DFT results

Ti2MnFeIr2Al2 in P-4m2 / PBEsol / wavenumber of the lowest-lying optical phonon at the Brillouin zone centre (negative if imaginary): 126.4 cm⁻¹
ZrPo in #194 / HSE06 / wavenumber of the lowest-lying optical phonon at the Brillouin zone centre (negative if imaginary): 95.39 cm⁻¹
Cd7MnSeTe7 in #25 / SevenNet-0 (machine-learned potential) / wavenumber of the lowest-lying optical phonon at the Brillouin zone centre (negative if imaginary): 27.39 cm⁻¹
Ta2MoCo6Al3 in P4/mmm / MACE-MPA-0 (machine-learned potential) / wavenumber of the lowest-lying optical phonon at the Brillouin zone centre (negative if imaginary): 49.76 cm⁻¹
NbSiC2 in #186 / PET-OMAD-S (machine-learned potential) / wavenumber of the lowest-lying optical phonon at the Brillouin zone centre (negative if imaginary): 78.97 cm⁻¹
HfSrSb2 in #166 / MACE-MPA-0 (machine-learned potential) / wavenumber of the lowest-lying optical phonon at the Brillouin zone centre (negative if imaginary): 87.21 cm⁻¹
NbY3O7 in #62 / r²SCAN / wavenumber of the lowest-lying optical phonon at the Brillouin zone centre (negative if imaginary): 30.15 cm⁻¹ / mean clamped-ion dielectric constant: 4.395 / long-wavelength refractive index n∞ averaged over polarisation directions: 2.096
MnIr4CuGa2 in P4/mmm / PET-OMat-S (machine-learned potential) (remark: not the ground state) / wavenumber of the lowest-lying optical phonon at the Brillouin zone centre (negative if imaginary): 62.55 cm⁻¹
PbTi4SiC2 in #187 / HSE06 / wavenumber of the lowest-lying optical phonon at the Brillouin zone centre (negative if imaginary): 62.34 cm⁻¹
FePt2Ga in P4/mmm / PBEsol / wavenumber of the lowest-lying optical phonon at the Brillouin zone centre (negative if imaginary): 52.90 cm⁻¹
PdPt3Fe4 in #12 / PET-OMat-S (machine-learned potential) / wavenumber of the lowest-lying optical phonon at the Brillouin zone centre (negative if imaginary): 95.16 cm⁻¹
PdPt6 in C2/m / PET-OMat-S (machine-learned potential) / wavenumber of the lowest-lying optical phonon at the Brillouin zone centre (negative if imaginary): 57.55 cm⁻¹